Calculated properties

## rutile tin dioxide (P42/mnm, #136)
DD-RSH-CAM results
computed electronic band gap: 4.11 eV
measured: band gap = 3.5 eV (n-type electrode)

## Cd2BiSbAs2O10 (P1)
MACE-MPA-0 (machine-learned potential) results
bulk modulus B0: 41 GPa

## ordered Hf0.5Ti0.5NiCuGa (P-4m2, #115), Vac_Cu[0] center, 32-atom simulation cell, with respect to the elemental phases
PET-OMat-S (machine-learned potential) results
formation enthalpy: 0.13 eV

## Ga2Al3BN6 (R3), Fe substituting for Ga (site 2 of 2), 1 in 8
DFT-PBEsol results
total spin magnetic moment of the cell: 5 μ_B
maximum local spin moment: 3.478 μ_B

## ordered Ta0.25Nb0.75Fe3 (Im-3m, #229)
DFT-PBEsol results
cell volume per atom: 11.9 Å³/atom

## O4 Sb1 V1 (I41/a, #88)
DFT (LDA) results
average electron effective mass: 0.83 m0

## Hf3 Mn2 Pd1(110) surface (P4/mmm, #123), slab thickness = 9.0 Å
DFT-PBEsol results
magnetic moment: 0.29 μ_B/atom

## Cu1 Mg3 Pd1(100) surface (Cmcm, #63), slab thickness = 6.7 Å
DFT-r2SCAN results
work function φ: 3.95 eV

## Ba3 O8 P2 (R-3m, #166), Sc_Ba center (6-fold site), 16.7% Sc-doped
vdW-DF2 results
remark: doubtful: the cells may differ in a second way, such as a distortion that only some of them made, so their differences needn't come from the stated change
computed max. energy gap near EF: 4.447 eV
computed gap between the highest occupied and lowest unoccupied levels: 0.714 eV

## Li1 Lu1 S2 (I41/amd, #141)
DFT-HSE06 results
hole effective mass (harmonic mean over directions): 0.549 m0

## chromium gallium carbide MAX phase, Pb_Ga center, substituted fraction x = 1/8
PBEsol+DMFT results
maximum long-time d-shell magnetic moment in the paramagnetic phase: 0.614 μ_B
largest unscreened (instantaneous) d-shell local moment: 2.061 μ_B

## ordered SnS0.75Se1.25 (P3m1, #156)
HSE06+D3(BJ) results
computed max. energy gap near EF: 1.412 eV
computed gap between the highest occupied and lowest unoccupied levels: 1.412 eV

## Ni1 Ru2 W1 (P4/mmm, #123), Vac_Ni[0] center, 32-atom simulation cell, with respect to the elemental phases
DFT-r2SCAN results
formation enthalpy: 3.03 eV

## Co1 Pd3(110) surface (P4/mmm, #123), slab thickness = 7.6 Å
DFT (LDA) results
density of states N(E) averaged over approximately EF ± 0.2 eV: 1.361 states/eV per atom
spin polarisation in the vicinity of the Fermi level: -56.36 %
maximum local spin moment: 2.073 μ_B

## FeCuO3 (R-3)
PET-OMat-S+D3(BJ) (machine-learned potential) results
remark: not the ground state
cell volume per atom: 10.0 Å³/atom

## HfAu5Zn4 (P4/mmm), (110) surface, 8.8 Å film
DFT-r2SCAN results
average nearest-neighbor distance: 2.724 Å
film thickness t from the outermost nuclear positions: 6.743 Å
minimum interatomic distance: 2.679 Å